First-principles data

rev-vdW-DF2 gives Pb2FeN2 in I4/mmm a net magnetic moment μ of 0.67 μB/atom.

PBE+U gives TlFePO₄ in C2/c a net magnetic moment μ of 0.00 μB/atom.